Simulation summary

orthorhombic Na2Ge4O9 (Pca21) by HSE → calculated minimum direct band gap 4.478 eV
Na2CdSTe (P3m1) by HSE → calculated minimum direct band gap 2.266 eV
triclinic C11H20N2Se3 (P1) by M06-2X → calculated minimum direct band gap 5.273 eV
tetragonal NaAlGeSe4 (I-4) by HSEsol → calculated minimum direct band gap 3.024 eV
GeSi7 (P-4m2) by PBE0@PBE → calculated minimum direct band gap 1.808 eV
triclinic C7H5Br2NO2 (P-1) by MN12-SX → calculated minimum direct band gap 3.826 eV
trigonal Ge2Bi2Te5, (0001)-plane biaxial strain: -0.8% by rev-vdW-DF2 → calculated minimum direct band gap 0.594 eV
triclinic C22H18O2 (P-1), under 2 GPa pressure by HSE06+D3(BJ) (remark: doubtful: the cell isn't fully relaxed) → calculated minimum direct band gap 3.146 eV, directional harmonic mean hole mass ⟨1/m_h*⟩⁻¹ 3.500 m0
monoclinic C10H6Al2F4N4 (C2/m) by HISS → calculated minimum direct band gap 5.318 eV, directional harmonic mean hole mass ⟨1/m_h*⟩⁻¹ 3.256 m0
monoclinic potassium zirconium titanium oxide K2ZrTiO6 (Cm), uniaxial ε_[100] = +1.6%, ε_⊥ = 0 by GGA-PBEsol → calculated minimum direct band gap 2.436 eV
rhombohedral zinc thallium indium selenide Zn3TlInSe6 (R3) by HSE → calculated minimum direct band gap 1.415 eV, directional harmonic mean hole mass ⟨1/m_h*⟩⁻¹ 0.477 m0
monoclinic C6H4N2O4 (P21/c) by HSE06+D3(BJ) → calculated minimum direct band gap 3.311 eV, median photon energy hν for optical transitions 6.763 eV
monoclinic Si2H7NS (Cc) by DD-r²SCANH → calculated minimum direct band gap 5.212 eV
CsNaBr2 (P4/nmm), +1.5% biaxial strain in the (001) plane by optB88-vdW → calculated minimum direct band gap 3.996 eV
monoclinic C18Br2F10N2S2 (P21/c) by r²SCAN+D3(BJ) → calculated minimum direct band gap 2.301 eV
orthorhombic gallium aluminum phosphide GaAl3P4 (Pmm2), (100)-plane biaxial strain: -0.75% by GW (G0W0 from r²SCAN) → calculated minimum direct band gap 2.407 eV
rhombohedral sodium silver arsenide Na3Ag3As2 (R-3m), cell parameters taken from Na3Ag3Sb2 by evGW@r²SCAN → calculated minimum direct band gap 1.058 eV, median photon energy hν for optical transitions 2.806 eV
rhombohedral SrMg2Sb2O8 (R-3), (0001)-plane biaxial strain: +2.25% by revTPSS → calculated minimum direct band gap 2.175 eV
orthorhombic Cd6MgZnS6Se2 (Fmm2), +3.6% biaxial (010) strain at constant perpendicular cell length by r²SCAN → calculated minimum direct band gap 1.296 eV
orthorhombic carbon bisulfide (Cmce), (010)-plane biaxial strain: +3% by r²SCAN → calculated minimum direct band gap 3.680 eV
triclinic C26H12S8 (P-1) by mBEEF (remark: doubtful: the cell may not be fully relaxed) → calculated minimum direct band gap 1.628 eV
rhombohedral Bi2S2Se (R3m) by vdW-DF → calculated minimum direct band gap 0.751 eV
tetragonal silver aluminium oxide (I-42d) by DSH → calculated minimum direct band gap 3.834 eV
tetragonal silver selenogallate (P42/m) by GGA-PBEsol → calculated minimum direct band gap 2.395 eV; vs measured: AgGaSe2 (I-42d): band gap 1.83 eV (direct)